First-principles data

- hexagonal YPdP (space group P63/mmc), (0001) in-plane biaxial strain of +3%: HISS E(ε) − E(0) 31.88 meV per atom, direction-averaged in-plane stress σ_ip (positive for tension) 8.597 GPa
- rhombohedral MoGeO2 (space group R-3m), -3% axial strain in the [11-20] direction: HSE12s (remark: doubtful) E(ε) − E(0) 6.233 meV per atom
- GaAl2P3 (space group I-4m2), +2% biaxial strain in the (001) plane, other dimensions held: PBEsol+D3(BJ) E(ε) − E(0) 9.805 meV per atom, direction-averaged in-plane stress σ_ip (positive for tension) 3.774 GPa
- K2RbBiF6 (space group R3), +2% biaxial strain in the (11-20) plane: MACE-MPA-0 (machine-learned potential) E(ε) − E(0) 1.798 meV per atom, direction-averaged in-plane stress σ_ip (positive for tension) 0.628 GPa
- AgInTe2 (space group I-42d), +2.25% uniaxial strain along [110]: r2SCAN meta-GGA E(ε) − E(0) 2.054 meV per atom, σ (uniaxial, tension positive) 0.857 GPa
- monoclinic Sr2HgO2Cl2 (space group C2/m), (001) in-plane biaxial strain of -1%: DFT (PBEsol) E(ε) − E(0) 0.442 meV per atom, direction-averaged in-plane stress σ_ip (positive for tension) -0.370 GPa
- orthorhombic YSc2InN4 (space group Cmmm), (001) in-plane biaxial strain of +0.5%: PET-OMAD-S (machine-learned potential) E(ε) − E(0) 0.739 meV per atom, direction-averaged in-plane stress σ_ip (positive for tension) 1.896 GPa
- chalcopyrite ZnGeSb2, (001) in-plane biaxial strain of -3%: DFT (PBEsol) E(ε) − E(0) 13.16 meV per atom, direction-averaged in-plane stress σ_ip (positive for tension) -2.619 GPa
- chalcopyrite MgSiP2 (space group I-42d), +2% uniaxial strain along [100]: r2SCAN meta-GGA E(ε) − E(0) 2.113 meV per atom, σ (uniaxial, tension positive) 1.666 GPa
- cubic HgTe (space group F-43m), -0.5% axial strain in the [110] direction: TM E(ε) − E(0) 0.062 meV per atom, σ (uniaxial, tension positive) -0.129 GPa
- NaLi3B2F10 (space group C2/m), +1% biaxial strain in the (001) plane, other dimensions held: BEEF-vdW E(ε) − E(0) 0.139 meV per atom, direction-averaged in-plane stress σ_ip (positive for tension) 0.935 GPa
- rhombohedral Na2SnTeO6 (space group R3), +2% [0001] uniaxial strain, lateral dimensions fixed: DFT (PBEsol) E(ε) − E(0) 1.311 meV per atom, σ (uniaxial, tension positive) 1.554 GPa
- GeAs2Te4 (space group R-3m), -1.2% uniaxial strain along [1-100]: DFT-LDA E(ε) − E(0) 0.952 meV per atom, σ (uniaxial, tension positive) -0.960 GPa
- monoclinic Cd4Hg2S3TeSe2 (space group Cm), ε_biax = -3.6% in the (001) plane, all other strains zero: Stillinger-Weber (force field) E(ε) − E(0) 31.48 meV per atom, direction-averaged in-plane stress σ_ip (positive for tension) -5.551 GPa
- trigonal ordered Si0.5Sn0.5 (space group P3m1), (10-10) in-plane biaxial strain of +1.2%: SevenNet-0 (machine-learned potential) E(ε) − E(0) 1.323 meV per atom, direction-averaged in-plane stress σ_ip (positive for tension) 0.654 GPa
- rhombohedral VPbO2 (space group R-3m), +3% [1-100] uniaxial strain, lateral dimensions fixed: DFT (PBEsol) (remark: doubtful) E(ε) − E(0) 3.721 meV per atom
- tetragonal Sc3ZnAl2 (space group P4/mmm), (110) in-plane biaxial strain of +1.5%: MACE-MPA-0 (machine-learned potential) E(ε) − E(0) 4.615 meV per atom, direction-averaged in-plane stress σ_ip (positive for tension) 2.471 GPa
- triclinic Zn3CdSSe2Te (space group P1), +0.8% axial strain in the [001] direction: Stillinger-Weber (force field) E(ε) − E(0) 0.431 meV per atom, σ (uniaxial, tension positive) 0.700 GPa
- tetragonal CsRbGeBr4 (space group I4mm), (110) in-plane biaxial strain of -2%: r2SCAN+D3(BJ)-ATM E(ε) − E(0) 3.268 meV per atom, direction-averaged in-plane stress σ_ip (positive for tension) -0.725 GPa
- monoclinic NiPtAg2O4 (space group P2/m), -1.5% axial strain in the [010] direction: r2SCAN meta-GGA E(ε) − E(0) 2.008 meV per atom, σ (uniaxial, tension positive) -3.389 GPa
- MgV2O6 (space group C2/m), -0.8% biaxial strain in the (001) plane: r2SCAN meta-GGA (remark: doubtful: this method may have relaxed the cell to another structure than the given one) E(ε) − E(0) 0.297 meV per atom, direction-averaged in-plane stress σ_ip (positive for tension) -0.414 GPa
- tetragonal AlBAs2 (space group P-4m2), (001) in-plane biaxial strain of +1.5%: optB88-vdW E(ε) − E(0) 4.167 meV per atom, direction-averaged in-plane stress σ_ip (positive for tension) 2.338 GPa
- MgZnO2 (space group P-4m2), -1% biaxial strain in the (001) plane: vdW-DF-C09 E(ε) − E(0) 0.763 meV per atom, direction-averaged in-plane stress σ_ip (positive for tension) -1.042 GPa
- orthorhombic Mg2SnGeN4 (space group Pmn21), -1.5% axial strain in the [100] direction: DFT (PBEsol) E(ε) − E(0) 2.136 meV per atom, σ (uniaxial, tension positive) -3.593 GPa
- Pb5S3Se2 (space group R-3m), -1.5% uniaxial strain along [0001]: DFT (PBEsol) E(ε) − E(0) 0.939 meV per atom, σ (uniaxial, tension positive) -0.740 GPa
- hexagonal Hf2S (space group P63/mmc), +2.4% [11-20] uniaxial strain, lateral dimensions fixed: SevenNet-l3i5 (machine-learned potential) E(ε) − E(0) 6.709 meV per atom, σ (uniaxial, tension positive) 4.519 GPa
- AlBN2 (space group Pmc21), +0.5% biaxial strain in the (001) plane: r2SCAN meta-GGA E(ε) − E(0) 0.579 meV per atom, direction-averaged in-plane stress σ_ip (positive for tension) 2.909 GPa
- tetragonal B2NP (space group P-4m2), -1% axial strain in the [001] direction: DFT (PBEsol) E(ε) − E(0) 1.243 meV per atom, σ (uniaxial, tension positive) -4.532 GPa
- monoclinic Ti2NbV2Fe (space group C2/m), ε_biax = -4.5% in the (100) plane, all other strains zero: r2SCAN meta-GGA E(ε) − E(0) 82.95 meV per atom, direction-averaged in-plane stress σ_ip (positive for tension) -21.69 GPa
- gamma-GaSe (space group R3m), -1% axial strain in the [1-100] direction: rVV10 E(ε) − E(0) 0.623 meV per atom, σ (uniaxial, tension positive) -0.779 GPa
- trigonal Al2NP (space group P3m1), (11-20) in-plane biaxial strain of +0.8%: DFT (PBEsol) E(ε) − E(0) 1.254 meV per atom, direction-averaged in-plane stress σ_ip (positive for tension) 1.824 GPa
- wurtzite MgSe (space group P63mc), +0.75% biaxial strain in the (11-20) plane: r2SCAN+rVV10 E(ε) − E(0) 0.662 meV per atom, direction-averaged in-plane stress σ_ip (positive for tension) 0.547 GPa